Computed values

According to r2SCAN+rVV10, the AlOCl/SnSe2 vdW heterojunction has an interlayer binding energy of 10.7 meV/Å², an interlayer distance d of 3.46 Å and a potential step due to the interface dipole of -0.0842 eV.

At the r2SCAN+rVV10 level, Mo0.5W0.5S2 on PtTeSe shows an interlayer binding energy of 16.1 meV/Å², an interlayer distance d of 3.39 Å and a potential step due to the interface dipole of -0.0348 eV.

At the r2SCAN+rVV10 level, the PtSSe/In2Se3-tet vdW heterojunction shows an interlayer binding energy of 13.0 meV/Å², an interlayer distance d of 3.51 Å and a potential step due to the interface dipole of 0.0394 eV.

According to r2SCAN+rVV10, SrFI on WS2 has an interlayer binding energy of 12.2 meV/Å², an interlayer distance d of 3.67 Å and a potential step due to the interface dipole of -0.0713 eV.

At the r2SCAN+rVV10 level, the MgBr2/PtS2 vdW heterojunction shows an interlayer binding energy of 11.1 meV/Å², an interlayer distance d of 3.50 Å and a potential step due to the interface dipole of -0.105 eV.

At the r2SCAN+rVV10 level, the Mo0.5W0.5S2/MoSTe vdW heterojunction shows an interlayer binding energy of 18.0 meV/Å², an interlayer distance d of 3.66 Å and a potential step due to the interface dipole of 0.108 eV.

At the r2SCAN+rVV10 level, the PtSe2/ZrNCl vdW heterojunction shows an interlayer binding energy of 12.7 meV/Å², an interlayer distance d of 3.44 Å and a potential step due to the interface dipole of 0.100 eV.

According to r2SCAN+rVV10, the CdCl2/GaS vdW heterojunction has an interlayer binding energy of 10.6 meV/Å², an interlayer distance d of 3.36 Å and a potential step due to the interface dipole of -0.0315 eV.

According to r2SCAN+rVV10, the MoS2/CdI2 vdW heterojunction has an interlayer binding energy of 12.9 meV/Å², an interlayer distance d of 3.61 Å and a potential step due to the interface dipole of 0.0983 eV.

At the r2SCAN+rVV10 level, the MoTeS/WSTe vdW heterojunction (remark: unreliable, as it has next to no gap) shows an interlayer binding energy of 18.9 meV/Å², an interlayer distance d of 3.63 Å and a potential step due to the interface dipole of 0.552 eV.

According to r2SCAN+rVV10, WSi2N4 on BiBrTe has an interlayer binding energy of 14.7 meV/Å², an interlayer distance d of 3.52 Å and a potential step due to the interface dipole of -0.132 eV.

According to r2SCAN+rVV10, MgCl2 on HfNCl has an interlayer binding energy of 10.8 meV/Å², an interlayer distance d of 3.36 Å and a potential step due to the interface dipole of -0.00578 eV.

At the r2SCAN+rVV10 level, the LaOBr/HfS2 vdW heterojunction shows an interlayer binding energy of 11.5 meV/Å², an interlayer distance d of 3.39 Å and a potential step due to the interface dipole of -0.0764 eV.

At the r2SCAN+rVV10 level, the CdCl2/HfS3 vdW heterojunction shows an interlayer binding energy of 12.2 meV/Å², an interlayer distance d of 3.38 Å and a potential step due to the interface dipole of -0.0263 eV.

At the r2SCAN+rVV10 level, the YOI/WSe2 vdW heterojunction shows an interlayer binding energy of 13.4 meV/Å², an interlayer distance d of 3.75 Å and a potential step due to the interface dipole of -0.0607 eV.

At the r2SCAN+rVV10 level, GaSe on In2Se3-tet shows an interlayer binding energy of 11.9 meV/Å², an interlayer distance d of 3.50 Å and a potential step due to the interface dipole of -0.0290 eV.

According to r2SCAN+rVV10, the BiOCl/SnSe2 vdW heterojunction has an interlayer binding energy of 11.7 meV/Å², an interlayer distance d of 3.38 Å and a potential step due to the interface dipole of -0.0469 eV.

According to r2SCAN+rVV10, the Ca(OH)2/SnS vdW heterojunction has an interlayer binding energy of 14.0 meV/Å², an interlayer distance d of 2.39 Å and a potential step due to the interface dipole of -0.297 eV.

At the r2SCAN+rVV10 level, the PtS2/WSi2N4 vdW heterojunction shows an interlayer binding energy of 18.1 meV/Å², an interlayer distance d of 3.32 Å and a potential step due to the interface dipole of 0.146 eV.

According to r2SCAN+rVV10, the Mo0.5W0.5Se2/antimonene vdW heterojunction has an interlayer binding energy of 13.9 meV/Å², an interlayer distance d of 3.69 Å and a potential step due to the interface dipole of 0.0195 eV.

According to r2SCAN+rVV10, PtS2 on WTeSe has an interlayer binding energy of 16.1 meV/Å², an interlayer distance d of 3.40 Å and a potential step due to the interface dipole of 0.0606 eV.

At the r2SCAN+rVV10 level, BiTeI on PbI2 shows an interlayer binding energy of 8.90 meV/Å², an interlayer distance d of 3.75 Å and a potential step due to the interface dipole of 0.0263 eV.

According to r2SCAN+rVV10, the CdPSe3/GaS vdW heterojunction has an interlayer binding energy of 12.5 meV/Å², an interlayer distance d of 3.51 Å and a potential step due to the interface dipole of 0.00838 eV.

At the r2SCAN+rVV10 level, the Ca(OH)2/PtS2 vdW heterojunction shows an interlayer binding energy of 12.8 meV/Å², an interlayer distance d of 2.31 Å and a potential step due to the interface dipole of -0.244 eV.

According to r2SCAN+rVV10, the BiOCl/SnS2 vdW heterojunction has an interlayer binding energy of 11.6 meV/Å², an interlayer distance d of 3.35 Å and a potential step due to the interface dipole of -0.0361 eV.

At the r2SCAN+rVV10 level, the WS2/Bi2Te3 vdW heterojunction shows an interlayer binding energy of 15.2 meV/Å², an interlayer distance d of 3.54 Å and a potential step due to the interface dipole of 0.0256 eV.

At the r2SCAN+rVV10 level, the PtSTe/GaSe vdW heterojunction shows an interlayer binding energy of 13.0 meV/Å², an interlayer distance d of 3.80 Å and a potential step due to the interface dipole of 0.0112 eV.

At the r2SCAN+rVV10 level, the WS2/In2Se3-tet vdW heterojunction shows an interlayer binding energy of 14.7 meV/Å², an interlayer distance d of 3.46 Å and a potential step due to the interface dipole of 0.00641 eV.

At the r2SCAN+rVV10 level, the YOI/MgPSe3 vdW heterojunction shows an interlayer binding energy of 11.0 meV/Å², an interlayer distance d of 3.82 Å and a potential step due to the interface dipole of -0.0214 eV.

According to r2SCAN+rVV10, the SnSe2/HfSe3 vdW heterojunction has an interlayer binding energy of 14.4 meV/Å², an interlayer distance d of 3.54 Å and a potential step due to the interface dipole of 0.0921 eV.

According to r2SCAN+rVV10, the Mo0.75W0.25Se2/ZrSSe vdW heterojunction has an interlayer binding energy of 15.7 meV/Å², an interlayer distance d of 3.47 Å and a potential step due to the interface dipole of -0.0952 eV.

According to r2SCAN+rVV10, ZrNCl on MoTe2 has an interlayer binding energy of 14.0 meV/Å², an interlayer distance d of 3.63 Å and a potential step due to the interface dipole of -0.0972 eV.